Calculated properties

Cd4S3Se (R3m), N substituting for S (site 3 of 3), 1 in 12; r²SCAN (remark: doubtful); net magnetic moment of the simulation cell (spin only): 0.490 Bohr magnetons; largest single-site spin moment (m_max): 0.119 Bohr magnetons
BiSb3Se2Te4, Ti substituting for Sb (site 2 of 3) in a sheet, 1 in 6; SCAN; net magnetic moment of the simulation cell (spin only): 1 Bohr magnetons; largest single-site spin moment (m_max): 0.806 Bohr magnetons
Al2TaNbN4O2 (P1), C substituting for N (site 2 of 4), 12.5% C; GGA-PBEsol; net magnetic moment of the simulation cell (spin only): 1 Bohr magnetons; largest single-site spin moment (m_max): 0.730 Bohr magnetons
SnSi5N8 (Pm), Se substituting for N (site 6 of 8), 1 in 16; GGA-PBEsol; net magnetic moment of the simulation cell (spin only): 0.989 Bohr magnetons; largest single-site spin moment (m_max): 0.274 Bohr magnetons
Al₂InN₆Sc₃ (P3m1), lead replacing scandium (site 2 of 3), substituted fraction x = 1/9; GGA-PBE; net magnetic moment of the simulation cell (spin only): 1 Bohr magnetons; largest single-site spin moment (m_max): 0.185 Bohr magnetons
HfSiC2 (P3m1), Al substituting for Si (site 3 of 3), 1 in 9; GGA-PBEsol (remark: doubtful); net magnetic moment of the simulation cell (spin only): 0.500 Bohr magnetons; largest single-site spin moment (m_max): 0.038 Bohr magnetons
NaGaSi2O6 (C2/c), Sb substituting for Si, 12.5% Sb; GGA-PBE; net magnetic moment of the simulation cell (spin only): 1 Bohr magnetons; largest single-site spin moment (m_max): 0.222 Bohr magnetons
InAl5N6 (Cm), neutral Al vacancy (site 1 of 5), 36-atom cell; GGA-PBEsol; net magnetic moment of the simulation cell (spin only): 3.001 Bohr magnetons; largest single-site spin moment (m_max): 0.407 Bohr magnetons
NaCl-type BrLi, neutral bromine vacancy, calculated in a cell of 54 atoms; GGA-PBE; net magnetic moment of the simulation cell (spin only): 1 Bohr magnetons; largest single-site spin moment (m_max): 0.012 Bohr magnetons
Ga4Se3S (P3m1), Fe substituting for Ga (site 3 of 4), under -2.4% of biaxial strain in the (0001) plane, 1 in 16; PBE+rVV10L (remark: doubtful: the moment doesn't fit the electron count, so bands are partly filled on this k-mesh); net magnetic moment of the simulation cell (spin only): 4.494 Bohr magnetons; largest single-site spin moment (m_max): 3.304 Bohr magnetons
AlAs₆Ga₅ (R3), neutral aluminum vacancy, calculated in a cell of 48 atoms; GGA-PBE (remark: doubtful); net magnetic moment of the simulation cell (spin only): 0.469 Bohr magnetons; largest single-site spin moment (m_max): 0.042 Bohr magnetons
BrK (R3̄m), barium replacing potassium, 6.25% Ba-doped, under -2.4% (111) epitaxial strain; GGA-PBEsol (remark: doubtful: the moment doesn't fit the electron count, so bands are partly filled on this k-mesh); net magnetic moment of the simulation cell (spin only): 0.742 Bohr magnetons; largest single-site spin moment (m_max): 0.085 Bohr magnetons
CrFeO₃ (R3̄), neutral iron vacancy, calculated in a cell of 40 atoms; GGA-PBEsol; net magnetic moment of the simulation cell (spin only): 14 Bohr magnetons; largest single-site spin moment (m_max): 3.417 Bohr magnetons
Cd₅MgTe₆ (P3m1), copper replacing cadmium (site 4 of 5), substituted fraction x = 1/15; r2SCAN+D4 (remark: doubtful); net magnetic moment of the simulation cell (spin only): 0.355 Bohr magnetons; largest single-site spin moment (m_max): 0.090 Bohr magnetons
SSe₇W₄ (P3m1), indium replacing tungsten (site 1 of 4), substituted fraction x = 1/12; PBE+D3(BJ) (remark: doubtful: the moment doesn't fit the electron count, so bands are partly filled on this k-mesh); net magnetic moment of the simulation cell (spin only): 0.747 Bohr magnetons; largest single-site spin moment (m_max): 0.169 Bohr magnetons
chalcopyrite AgGaS₂, neutral silver vacancy, calculated in a cell of 32 atoms; revPBE (remark: doubtful); net magnetic moment of the simulation cell (spin only): 0.415 Bohr magnetons; largest single-site spin moment (m_max): 0.033 Bohr magnetons
Cs2MnTe2 (C2/c), neutral Te vacancy, 30-atom cell; r²SCAN; net magnetic moment of the simulation cell (spin only): 0.000 Bohr magnetons; largest single-site spin moment (m_max): 4.501 Bohr magnetons
Cu₂O₂Sr (Fddd), lutetium replacing strontium, substituted fraction x = 1/6; GGA-PBE (remark: doubtful); net magnetic moment of the simulation cell (spin only): 0.231 Bohr magnetons; largest single-site spin moment (m_max): 0.008 Bohr magnetons
Mg2CoO4 (Fd-3m), Li substituting for Mg, 1 in 8; GGA-PBE (remark: doubtful); net magnetic moment of the simulation cell (spin only): 0.000 Bohr magnetons; largest single-site spin moment (m_max): 2.964 Bohr magnetons
GeO₄Si (I4̄), gallium replacing silicon, substituted fraction x = 1/5; PBEsol+D3; net magnetic moment of the simulation cell (spin only): 1 Bohr magnetons; largest single-site spin moment (m_max): 0.218 Bohr magnetons
MgCd3Zn2O6 (P3m1), Cu substituting for Zn (site 2 of 2), 25% Cu; r²SCAN; net magnetic moment of the simulation cell (spin only): 1.089 Bohr magnetons; largest single-site spin moment (m_max): 0.706 Bohr magnetons
GaInO₄Zn (R3m), phosphorus replacing oxygen (next to 1 Ga and 3 In), substituted fraction x = 1/16; r2SCAN+D3(BJ); net magnetic moment of the simulation cell (spin only): 1 Bohr magnetons; largest single-site spin moment (m_max): 0.276 Bohr magnetons
AsGa₂In₂Sb₃ (P1), neutral gallium vacancy (next to 4 Sb), calculated in a cell of 32 atoms; r²SCAN (remark: doubtful: the moment doesn't fit the electron count, so bands are partly filled on this k-mesh); net magnetic moment of the simulation cell (spin only): 0.500 Bohr magnetons; largest single-site spin moment (m_max): 0.157 Bohr magnetons
Bi₂FeO₆Sc (R3), neutral oxygen vacancy (site 1 of 2), calculated in a cell of 30 atoms; GGA-PBEsol (remark: not the ground state; doubtful: the moment doesn't fit the electron count, so bands are partly filled on this k-mesh); net magnetic moment of the simulation cell (spin only): 13.38 Bohr magnetons; largest single-site spin moment (m_max): 3.586 Bohr magnetons